First-principles data

Calculations on C interstitial at the 90° Shockley partial dislocation in Si (silicon) (space group Fd-3m, no. 227) (Burgers vector 1/6⟨112⟩, line along ⟨110⟩, glide plane (111), core structure: glide set, with the double-period reconstruction, one defect per 15.4 Å of line) with DFT (r2SCAN) yield a distance between carbon and its closest atom in the bulk, charge 0 of 1.73 angstrom, a Lowdin charge of C, bulk defect in charge state 0 of -1.02 e and a relaxation volume in the bulk, charge state 0 of 7.9 Å³. Calculations on C_Ga substitutional defect at a 90° Shockley partial with Ga core in GaAs (gallium arsenide) (space group F-43m, no. 216) (Burgers vector 1/6⟨112⟩, line along ⟨110⟩, glide plane (111), core structure: glide set, with the double-period reconstruction, one defect per 16.0 Å of line) with DFT (r2SCAN) yield a shortest interatomic distance to C at the core in charge state +1 of 2.05 angstrom, a q_Löwdin(C) at the dislocation core, defect charge q = +1 of -0.53 e, a distance r from the core center, most stable site, charge state +1 of 3.1 angstrom and an excess Voronoi volume of its most stable site in the clean dislocation core, for charge state +1 of 3.8 %. Calculations on C_i at the pure edge dislocation, b = (1/2)⟨110⟩, in Ir (iridium) (space group Fm-3m, no. 225) (b = 1/2⟨110⟩, line direction ⟨112⟩, slip plane (111), defect spacing of 9.4 Å along the line) with DFT (PBEsol) yield a d$_{NN}$(C) in the bulk of 2.02 angstrom and a q_Löwdin(C), bulk of -0.68 e. With DFT (PBEsol), we obtain for interstitial C at the 1/2⟨111⟩ edge dislocation in Mo (space group Im-3m) (Burgers vector 1/2⟨111⟩, line along ⟨112⟩, glide plane (110), one defect per 7.7 Å of line) a d$_{NN}$(C) at the dislocation core of 2.05 angstrom, a net charge of C at the dislocation core from Löwdin population analysis of -0.72 e, a distance of the lowest-energy site from the dislocation core centre of 1.5 angstrom and a percentage excess in Voronoi volume at its preferred site in the pristine core of 5.1 %.